{"compound": "In3Ga4AlP8", "space_group": "Pm", "system": "+2.25% shear strain between [100] and [010]", "method": "LDA", "me* [m_0]": 0.11}
{"compound": "barium tantalum oxide (Ba4Ta2O9)", "space_group": "P63/m", "system": "8 GPa", "method": "r²SCAN", "me* [m_0]": 1.05}
{"compound": "Li2RaGeSe4", "space_group": "I-42m", "system": "under uniaxial strain of -2.4% in the [100] direction", "method": "SOGGA", "me* [m_0]": 0.37}
{"compound": "MgPb2Zn3Te6", "space_group": "P3m1", "method": "GGA-PBEsol", "me* [m_0]": 0.43}
{"compound": "Mg4Mn3S6Se", "space_group": "R3m", "method": "r²SCAN", "remark": "doubtful", "me* [m_0]": 5.68}
{"compound": "Tl2GeSe3", "space_group": "P-1", "method": "GGA-PBEsol", "me* [m_0]": 0.31}
{"compound": "tetragonal scheelite BiVO4", "space_group": "I41/a", "system": "+1.6% biaxial strain in the (001) plane", "method": "GGA-PBEsol", "me* [m_0]": 1.10}
{"compound": "CdBiO2F", "space_group": "P21/m", "method": "rev-vdW-DF2", "me* [m_0]": 0.98}
{"compound": "Ag2ZnSiTe4", "space_group": "I-4", "method": "HSE", "me* [m_0]": 0.13}
{"compound": "In2Ga3Al3As8", "space_group": "P3m1", "method": "GGA-PBEsol", "remark": "doubtful: the gap is so narrow that the bands may be inverted", "me* [m_0]": 0.04}
{"compound": "tin lead cadmium selenide (Sn4PbCdSe6)", "space_group": "C2/m", "method": "MS-B86bl", "remark": "doubtful: the gap is so narrow that the bands may be inverted", "me* [m_0]": 0.20}
{"compound": "sodium indium chloride (Na3InCl6)", "space_group": "R3", "method": "SCAN", "me* [m_0]": 0.70}
{"compound": "Mg2SeS", "space_group": "P-4m2", "system": "under uniaxial strain of -1% in the [100] direction", "method": "GGA-PBEsol", "me* [m_0]": 0.23}
{"compound": "sodium calcium arsenide (NaCaAs)", "space_group": "F-43m", "system": "using the NaCaP cell parameters", "method": "PBEsol+D3", "me* [m_0]": 0.73}
{"compound": "Ga3AlNP3", "space_group": "Pmm2", "method": "r²SCAN", "remark": "doubtful", "me* [m_0]": 0.16}
{"compound": "cadmium tin oxide (Cd4SnO5)", "space_group": "I4", "method": "SOGGA", "me* [m_0]": 0.67}
{"compound": "BaPtTeO6", "space_group": "P312", "method": "GGA-PBEsol", "me* [m_0]": 1.23}
{"compound": "NaMnPO5", "space_group": "P-1", "method": "GGA-PBEsol", "remark": "doubtful", "me* [m_0]": 2.19}
{"compound": "GeS2", "space_group": "P42/nmc", "system": "4 GPa", "method": "HSE06+D3", "me* [m_0]": 0.25}
{"compound": "IrAlCl6", "space_group": "C2/m", "method": "r²SCAN+rVV10", "remark": "doubtful", "me* [m_0]": 2.80}
{"compound": "LaAlSiO", "space_group": "P63mc", "system": "5 GPa", "method": "r²SCAN", "me* [m_0]": 0.30}
{"compound": "C7H9NO2S", "space_group": "P1", "system": "at 2 GPa", "method": "LDA", "remark": "doubtful", "me* [m_0]": 1.86}
{"compound": "Pb4CdS4Se", "space_group": "R3m", "method": "r²SCAN", "me* [m_0]": 0.19}
{"compound": "gamma-TeO2", "method": "GLLB-SC", "me* [m_0]": 0.80}
{"compound": "HgZn4S3Se2", "space_group": "Imm2", "method": "GGA-PBEsol", "me* [m_0]": 0.10}
{"compound": "Ag3InAl2Se6", "space_group": "I212121", "method": "r²SCAN", "me* [m_0]": 0.15}
{"compound": "Al2Se5", "space_group": "C2/m", "system": "at 3 GPa", "method": "rVV10", "me* [m_0]": 0.21}
{"compound": "C8H8N2O2", "space_group": "C2/c", "method": "r²SCAN+D4", "me* [m_0]": 2.16}
{"compound": "C2N2Te", "space_group": "Cmce", "method": "rVV10", "me* [m_0]": 1.09}
{"compound": "MgCd3STe3", "space_group": "R3m", "method": "LDA", "me* [m_0]": 0.10}
{"compound": "Tl2O", "space_group": "R-3m", "system": "-0.75% uniaxial strain along [11-20]", "method": "r²SCAN+D3(BJ)", "remark": "doubtful", "me* [m_0]": 0.18}
{"compound": "C3H5ClN2Se", "space_group": "P21/c", "method": "r²SCAN+rVV10", "remark": "doubtful", "me* [m_0]": 2.45}